{"compound": "Rb2AgBr3", "space_group": "Pnma", "method": "hybrid DFT (HSE06)", "computed energy band gap [eV]": 4.01}
{"compound": "SrSbF", "space_group": "P21/m", "method": "hybrid DFT (HSE06)", "computed energy band gap [eV]": 0.00}
{"compound": "ZrFeIrAl", "space_group": "F-43m", "method": "hybrid DFT (HSE06)", "computed energy band gap [eV]": 1.62}
{"compound": "WO3", "space_group": "Pbcm", "method": "GW (G₀W₀@r2SCAN)", "computed energy band gap [eV]": 2.83, "measured": "WO3 (P21/c): band gap 2.75 eV"}
{"compound": "Ca2SF2", "space_group": "P-3m1", "method": "hybrid DFT (HSE06)", "computed energy band gap [eV]": 4.76}
{"compound": "C10H4Br2N4S4", "space_group": "P21/c", "method": "hybrid DFT (HSE06)", "computed energy band gap [eV]": 1.92}
{"compound": "HgSnSe", "space_group": "P3m1", "method": "hybrid DFT (HSE06)", "computed energy band gap [eV]": 0.00}
{"compound": "RbTlCO3", "space_group": "C2/m", "method": "hybrid DFT (HSE06)", "computed energy band gap [eV]": 3.82}